Calculated properties

According to DFT-r2SCAN, the (001) facet of Cu5Rh2 (space group C2/c) (thickness t = 10.0 Å) has a density of electronic states g(E) within roughly 0.2 eV on either side of the Fermi level of 0.941 states/eV per atom.
At the DFT-r2SCAN level, the (100) facet of Al2MgPt5 (space group I4/mmm) (thickness t = 10.0 Å) shows a density of electronic states g(E) within roughly 0.2 eV on either side of the Fermi level of 0.428 states/eV per atom.
At the DFT-r2SCAN level, AsCr2 (space group P4/nmm) shows a density of electronic states g(E) within roughly 0.2 eV on either side of the Fermi level of 0.994 states/eV per atom, a spin polarization P close to the Fermi level of 62.51 % and a largest atomic spin magnetic moment of 3.519 Bohr magnetons. Experiment gives it an ordered moment of 1.34 μB (Cu2Sb type, for Cr, site M(II)).
At the DFT-r2SCAN level, the (110) facet of AgY5 (space group P4/mmm) (thickness t = 10.0 Å) shows a density of electronic states g(E) within roughly 0.2 eV on either side of the Fermi level of 1.697 states/eV per atom.
According to DFT (LDA), CoGaMnNb (space group F-43m) has a density of electronic states g(E) within roughly 0.2 eV on either side of the Fermi level of 0.311 states/eV per atom and an average electron speed at the Fermi level of 1.787 10⁵ m/s.
According to DFT-r2SCAN, AlFe2W (space group P4/mmm) has a density of electronic states g(E) within roughly 0.2 eV on either side of the Fermi level of 0.829 states/eV per atom and an average electron speed at the Fermi level of 2.835 10⁵ m/s.
At the DFT-HSE06 level, the (100) surface of Sc5SiSe4 (space group I4/m) (12.8 Å film) shows a density of electronic states g(E) within roughly 0.2 eV on either side of the Fermi level of 0.448 states/eV per atom.
According to r²SCAN+SOC, the (110) facet of CuPt5 (space group C2/m) (thickness t = 10.7 Å) has a density of electronic states g(E) within roughly 0.2 eV on either side of the Fermi level of 1.133 states/eV per atom.
At the DFT-r2SCAN level, the (001) facet of Mo3NbV (space group Cmcm) (thickness t = 8.8 Å) shows a density of electronic states g(E) within roughly 0.2 eV on either side of the Fermi level of 0.714 states/eV per atom.
According to DFT-PBEsol, the (11-20) facet of C2Zr3 (space group R-3m) (thickness t = 5.0 Å) has a density of electronic states g(E) within roughly 0.2 eV on either side of the Fermi level of 0.778 states/eV per atom.
At the r²SCAN+rVV10 level, the (010) facet of Hf4O (space group Fdd2) (thickness t = 13.9 Å) shows a density of electronic states g(E) within roughly 0.2 eV on either side of the Fermi level of 0.758 states/eV per atom.
According to DFT-PBEsol, the (11-20) facet of Pd3Sc2Sn2 (space group R3m) (thickness t = 9.1 Å) has a density of electronic states g(E) within roughly 0.2 eV on either side of the Fermi level of 0.759 states/eV per atom.
At the r²SCAN+rVV10 level, Al5Fe2Ti (space group I4/mmm) shows a density of electronic states g(E) within roughly 0.2 eV on either side of the Fermi level of 0.483 states/eV per atom, a spin polarization P close to the Fermi level of -47.25 % and a largest atomic spin magnetic moment of 2.475 Bohr magnetons.
At the DFT-PBEsol level, the (010) surface of Sc3SiTe2 (space group C2/m) (18.0 Å film) shows a density of electronic states g(E) within roughly 0.2 eV on either side of the Fermi level of 0.446 states/eV per atom.
According to DFT-r2SCAN, a (101)-oriented film of Mg2PdSn2 (film thickness ~9 Å, plane indexed on the ordered lattice, Cd replacing the outermost Mg atoms) has a density of electronic states g(E) within roughly 0.2 eV on either side of the Fermi level of 0.205 states/eV per atom.
According to DFT-PBEsol, the (10-10) facet of Cr4Mo2V3 (space group P-3m1) (thickness t = 7.2 Å) has a density of electronic states g(E) within roughly 0.2 eV on either side of the Fermi level of 1.011 states/eV per atom.